| formula | symmetry | system | method | remark | result |
|---|---|---|---|---|---|
| orthorhombic Ge2TiSiO8 | Pmmm, No. 47 | - | LDA | - | directionally averaged hole effective mass (harmonic mean) 1.515 m_0 |
| orthorhombic TaCo | Pmma, No. 51 | in the unit cell of TaIr | v2-sregTM | - | electronic density of states near the Fermi level (within about 0.4 eV) 1.152 states/eV per atom |
| hexagonal CaLaPt2Ni6B2 | P6/mmm, No. 191 | ε_biax = -1% in the (0001) plane | r2SCAN | - | volume per atom 13 Å³/atom |
| hexagonal UCuSb | P63/mmc, No. 194 | - | PBEsol | doubtful: this method may have relaxed the cell to another structure than the given one | volume per atom 19 Å³/atom |
| CoPtSi | P4/nmm | - | PBEsol | - | volume per atom 12 Å³/atom |
| rhombohedral Rb2CaSe2O8 | R-3m, No. 166 | - | HSE06 | - | compression modulus 39 GPa |
| cubic Pb2ZrTaO6 | Fm-3m, No. 225 | - | SevenNet-l3i5 (machine-learned potential) | - | shear modulus (VRH average) 55.92 GPa; Young's modulus (Voigt–Reuss–Hill average) 149.7 GPa; elastic modulus C11 284.4 GPa; elastic modulus C12 89.37 GPa; elastic modulus C44 37.84 GPa; polycrystalline Poisson's ratio ν (Hill average) 0.338 |
| hexagonal Y3FeIn5 | P-62m, No. 189 | - | HISS | not the ground state | theoretical bandgap energy 0.0 eV |
| rhombohedral Ga7P2As4Sb | R3m, No. 160 | - | HSE06 | doubtful: it includes the strain energy of another functional's geometry | E_form -0.4 eV per atom |
| tetragonal ordered Sc0.8Ga0.2N | I-4m2, No. 119 | in the unit cell of In4GaN5 | PBEsol | - | theoretical minimum vertical band gap 2.243 eV |
| monoclinic HfTaTeSSe2 | Pm, No. 6 | ε_biax = -1.2% in the (001) plane | r²SCAN+rVV10+SOC | - | electronic density of states near the Fermi level (within about 0.4 eV) 0.419 states/eV per atom |
| trigonal PdV7Ge4 | P-3m1, No. 164 | - | PBEsol | - | electronic density of states near the Fermi level (within about 0.4 eV) 0.986 states/eV per atom |
| trigonal MoPbO2 | P3m1, No. 156 | - | r²SCAN+rVV10 | - | E_form -1.2 eV per atom |
| rhombohedral CaNiCl6 | R-3, No. 148 | - | HSE12s | - | conduction-band effective mass 2.86 m_0 |
| orthorhombic Hf3SiC | Cmcm, No. 63 | - | mTASK | - | electronic density of states near the Fermi level (within about 0.2 eV) 0.420 states/eV per atom |
| monoclinic Zr2NbVO8F2 | Cm, No. 8 | - | r2SCAN | - | E_form -3.3 eV per atom |